{"compound": "amorphous SiCN:H dielectric whose H atomic fraction is 39% (represented by Si₃₆N₂₂C₂₈H₅₄)", "system": "one Ne atom, at the bottleneck of one simulation cell, centered 2 Å from the nearest atom of the unperturbed glass, shortest guest–host contact Ne···H 2.13 Å", "method": "rev-vdW-DF2 on r2SCAN+rVV10 geometries", "remark": "not checked against measurements; the glass is a bond-switching model", "activation energy for permeation, from the gas phase to the top of the easiest path through the glass [eV]": 0.19, "migration barrier from the lowest-energy site to the highest saddle point on the most favorable path through the glass [eV]": 0.27}